Computed values

formula, symmetry, system, method, remark, result
CH₃C adlayer on the Al-terminated Ni₂Al₃ (101̄1) facet, -, surface cell area 1.21 nm², RPBE//rev-vdW-DF2, "not checked against measurements; the surface itself rearranges; a forced packing, past saturation", "average formation energy per adsorbate at a coverage of 9.9 nm⁻², relative to gas-phase CH₄ and H₂ 3.20 eV"
amorphous oxide of Ga and Zn in the atomic ratio 5:1, -, "O atom (neighbours Ga at 1.84 Å (which has 4 O), Ga at 1.85 Å (5 O), Ga at 2.02 Å (4 O); 2.54 Å from the defect) at an O vacancy holding two H (charge 0; as two H on metals; the missing O was bonded to 2 Ga and 1 Zn; nearest metals Ga at 1.7 Å, Ga at 1.9 Å, Zn at 2.0 Å, Ga at 3.0 Å and Ga at 3.2 Å)", r²SCAN ΔSCF, not checked against measurements; a learned potential made the glass, O 1s core-level shift (CLS) from the mean O binding energy in the pristine film -0.25 eV
the aqueous cleavage of the Si-Si bond of Si(OH)3-SiF3 (a cluster model of silicon) by F⁻, -, "3 further explicit waters, etchant at 1 mol/L, associative path", LC-ωPBE-D3(BJ)/SMD//B3LYP-D4, this method missed its lab check, "complexation free energy at 25 °C (reactant complex minus separated reactants) 8.5 kJ/mol; ΔG of TS1 for Si-F bond formation at 25 °C with respect to the separate reactants 32.9 kJ/mol; relative Gibbs energy of intermediate 1 (adduct, 25 °C, separated reactants = 0) -3.8 kJ/mol; Gibbs free energy ΔG at 25 °C of the second transition state, in which the Si–Si bond breaks, referenced to infinitely separated reactants 26.9 kJ/mol; Gibbs free energy of the second intermediate (bond cleaved, new group on the central atom) relative to the separated reactants at 25 °C 2.1 kJ/mol; Gibbs free energy of TS3 (Si–O bond formation with H transfer) relative to the separated reactants at 25 °C -0.4 kJ/mol"
HfO2, Pca21, "N on O's site, on the O site with 3 Hf neighbours at a mean 2.10 Å, net spin 1 μB at charge 0 and 0 μB at charge -1, in a metastable form at charge -1", DFT (r2SCAN), such values missed their lab check, full width at half maximum of the emission band at 0 K for electron capture at charge 0 0.51 eV
"hydroxylated anatase TiO2(001), with 4.7 terminal OH per nm²", -, "O atom (in C2H7O3Ti; bonded to H and Ti; accepting an H bond from O, donating an H bond to O) of the adsorbed product of the step O-Ti(OMe)3* + H2O → O-Ti(OH)(OMe)2* + MeOH (earlier: Ti(OMe)4 monomer binds at O-H and loses OMe as MeOH), coverage 0.78 per nm²", PBEsol ΔSCF on r²SCAN+rVV10 geometries, "its lab check passed, but had no case like this; the real surface's full reconstruction is left out; the product may have lower forms", "E_B(O 1s) (adsorbate-free surface E_vac = 0, calibrated to one experimental line) 536.70 eV; XPS chemical shift of O 1s from the substrate component 1.01 eV"
bare GaN (101̄0) substrate, -, "surface Ga atom (bonded to 3 N, and to N of the adsorbate; level with the adsorbate-free surface's top heavy atom; Ga-N 1.92 to 1.96 Å, Ga-adsorbate N 1.96 Å) beside intact adsorbed Ti(NMe2)4, θ = 1.01 nm⁻²", HSE06 ΔSCF on r²SCAN+rVV10 geometries, "its lab check passed, but had no case like this; partly dissociated, with a bond stretched by over 18%", XPS chemical shift of Ga 2p3/2 from the substrate component 0.44 eV
amorphous oxide of In and Zn in the atomic ratio 1:5, -, "O atom (bonded to 1 In and 4 Zn; 4.00 Å from the defect) at interstitial H (charge -1; as H on metal; nearest metals In at 1.8 Å, Zn at 1.8 Å, Zn at 2.8 Å, Zn at 2.9 Å and Zn at 3.0 Å)", DFT (r2SCAN), "not checked against measurements; a learned potential made the glass; usually not the lowest form at this charge; without the cell's charged background, about 0.2 eV higher per unit of positive charge; with the core hole its sign may differ", initial-state contribution to the O 1s binding energy shift from the average over O atoms in the defect-free film 0.05 eV; initial-state O 1s core-level binding energy shift relative to the same atom in the defect-free structure -0.01 eV
rhombohedral lanthanum aluminate, R3̄c, Agᵢ defect, DD-RSH-CAM, -, d_NN(Ag–O) at q = +3 1.93 angstrom; d_NN(Ag–O) at q = +2 2.04 angstrom; d_NN(Ag–O) at q = +1 2.14 angstrom
wurtzite AlN, P63mc, "Ca on Al's site next to a vacancy of N, net spin 1 μB at charge +1 and 0 μB at charge 0", DFT (r2SCAN), -, mass-weighted atomic displacement between the relaxed +1 and 0 charge states 3.37 amu^½ Å; maximum ionic displacement between the +1 and 0 charge states 0.52 angstrom
aqueous [Ru(C2H3O2)2(OH)(H2O)3], -, "octahedral, doublet, ligand bound by 2 carboxyl O; ligand, in any protonation state: acetate", B3LYP-D4/C-PCM with 12 explicit outer waters, -, mean Ru–O_carboxyl distance 2.066 angstrom; average Ru–O distance to the hydroxo ligands 1.967 angstrom; average Ru–OH₂ bond length 2.084 angstrom; number of H-bonds donated by the solute to the outer waters 5; number of H-bonds accepted by the solute from the outer waters 8
SnH₃(CH₃) + SiH₄ → SnH₄ + SiH₃CH₃ (gas-phase ligand exchange), -, -, r²SCAN-D4//ωB97X-D3(BJ), not checked against measurements, heat of reaction ΔH at 298 K -20.3 kJ/mol
a 2-atom Mg cluster on Ru(0001), -, "lowest form found, unreacted with the surface", DFT (PBEsol), the same calculation in r2SCAN+rVV10 missed its lab check, cluster binding energy per atom vs. separated adatoms on the surface (positive = bound) -0.06 eV; detachment energy of one atom to an isolated adatom -0.12 eV; energy per atom above the bulk-metal reference -0.82 eV; average energy per atom needed to remove all atoms of the cluster from the surface to vacuum as free atoms 2.54 eV